Calculated properties

formula & space group & theory & K$_0$ [GPa] \\
\hline
LiMnF$_4$ & C2/m & r²SCAN+U & 64 \\
Y$_2$Co$_3$Ni & R$\bar{3}$m & DFT (r2SCAN) & 112 \\